Calculated properties

trigonal Sn$_{2}$Fe$_{10}$NiBa$_{2}$O$_{22}$ (P-3m1), evaluated at temperature T = 600 K by r2SCAN+U → lattice thermal conductivity 2.5 W m-1 K-1, k$_{L}$ (no isotope scattering) 2.5 W m-1 K-1, lattice thermal conductivity at a grain size of 100 nm 2.1 W m-1 K-1, thermal diffusivity α (lattice only) 0.76 mm²/s, volumetric heat capacity at constant volume 3.27 MJ/(m³ K), anharmonic phonon linewidth as a percentage of phonon frequency (weighted by heat capacity) 4.2
Mg2HgS3 (Fdd2), at 300 K by DFT (r2SCAN) → lattice contribution to the thermal conductivity parallel to a 1.7 W m-1 K-1, b-axis lattice thermal conductivity 1.9 W m-1 K-1, c-axis lattice thermal conductivity 1.8 W m-1 K-1